Calculated properties

Crystal & System & Theory & Remark & Isotropic hyperfine constant A$_{iso}$ of ¹¹⁵In [MHz] & Weakest principal hyperfine coupling to the indium-115 nucleus [MHz] & Principal value of A(¹¹⁵In) with the second-largest magnitude [MHz] & Largest-magnitude eigenvalue of the In-115 hyperfine matrix [MHz] \\
\hline
amorphous InGaZnO$_4$ generated with a cooling rate of 3 K/ps & In atom (neighbours O at 2.12, 2.14, 2.15, 2.16, 2.25 and 2.29 Å; nearest metal Ga at 3.17 Å; 4.9 Å from the defect) at an O vacancy holding one H (charge 0; as H on metal; the missing O was bonded to 2 In and 1 Zn; nearest metals In at 1.9 Å, In at 2.1 Å, Zn at 2.1 Å, Ga at 3.3 Å and Zn at 3.4 Å) & LAK on r2SCAN geometries & not checked against measurements; a learned potential made the glass; it may ionize in a larger cell; the isotropic part lacks core polarization; this form is never the stable one in HSE06 & 208 & 203 & 204 & 218 \\